Simulation summary

- Ni3V2O8 [Cmce], Pt substituting for V, 1 in 4: HLE16 net μ_spin per cell 10.99 Bohr magnetons, largest atomic spin magnetic moment 1.417 Bohr magnetons
- Ru3Co3Ge2Si4 [Amm2], neutral Co vacancy (site 2 of 3), 36-atom cell, from the pure elements: DFT-PBEsol ΔE_f 0.7 eV
- Zn3SiGe2C3S3 [P31m]: DFT-PBEsol D_calc 4.765 g/cm³, mean nearest-neighbor separation 2.047 Å, a-axis length 5.821 Å, unit-cell parameter c 5.958 Å, mean bond length at the Ge site for 3-fold coordination 2.037 Å, mean bond length at the Si site for 3-fold coordination 1.929 Å
- tetragonal FeCo₈ intermetallic [I4/mmm], (100)-oriented surface, 11.1 Å film: DFT-PBEsol magnetic moment per atom 1.8 Bohr magnetons per atom
- PdSe2 [Pa-3], Ga substituting for Pd, 1 in 8: rVV10+SOC DOS within ~0.4 eV of E_F 0.597 states/eV per atom
- YScIn4N6 [C2/m]: PET-MAD-S 1.6 (machine-learned potential) G_Hill 101.1 GPa, isotropic Young's modulus in the Voigt–Reuss–Hill (VRH) scheme 253.5 GPa, highest phonon frequency at q = 0 for the cell used in the calculation 590.4 cm⁻¹, mixing energy relative to ScIn₂N₃ and YIn₂N₃ in the Immm structure 3.499 meV/atom, Voigt-Reuss-Hill Poisson ratio ν_VRH 0.253, longitudinal wave speed c_L in a polycrystal 6.437 km/s
- tetragonal hafnium copper germanide (HfCuGe₂) [P4/nmm], (100)-oriented surface, 9.4 Å film: DFT-PBEsol workfunction 4.5 eV
- ZrSnSe4 [P21/m], Al substituting for Sn, 1 in 6: r2SCAN+D3(BJ) computed largest gap near E_F 0.632 eV, computed E_gap (HOMO-LUMO) 0.000 eV
- tetragonal Mg₃Zn₂Sn intermetallic [P4/mmm]: PBEsol+D3(BJ) DOS within ~0.2 eV of E_F 0.379 states/eV per atom
- monoclinic tantalum chromium selenide (Ta₂CrSe₆) [C2/m], free-standing 2D crystal, 1 layer: DFT-HSE06 workfunction 4.9 eV
- calcium aluminum fluoride (Ca₂AlF₈), thin film exposing the (100) face, about 13 Å thick (on the ordered crystal's own axes), with Ba for the outermost Ca: SG4 (remark: doubtful: the cells may differ in a second way, such as a distortion that only some of them made, so their differences needn't come from the stated change) DOS within ~0.2 eV of E_F 0.956 states/eV per atom
- strontium trisulfide (SrS₃), thin film exposing the (100) face, about 13 Å thick, with Se for the outermost S: DFT-r2SCAN valence band maximum below the vacuum level 5.6 eV